Calculated properties

Formula, Symmetry, Theory, Remark, Formation energy [eV per atom]
Cu2PtHf, P4/mmm, SCAN, -, -0.44
Nb5TiN3, Cm, PBEsol, -, -1.15
TiRu3B, Pm-3m, PBEsol, -, -0.30
Al6Cu5Co, C2/m, MACE-MPA-0 (machine-learned potential), doubtful: it relaxed to a cell whose proportions differ from the given one's by over 8%, -0.25
PbMg2GeSb4, I-4, PBEsol, -, -0.01
AlGa5InSb7, R3m, PET-OMat-S+D3(BJ) (machine-learned potential), -, -0.06
Sr2HfZrO6, Cm, SevenNet-0 (machine-learned potential), -, -3.27
Mg4Te3Se, P-43m, LDA, -, -0.93
GaCu2Ca3, P4/mmm, HSE06, -, -0.14
CdZnLi2Rb2Se4, C222, PBEsol, -, -1.05
Sn2PbBeTe4, P2/m, PET-OMAD-S (machine-learned potential), -, -0.13
ThCaI2Br4, C2, r2SCAN+D3(BJ), -, -2.13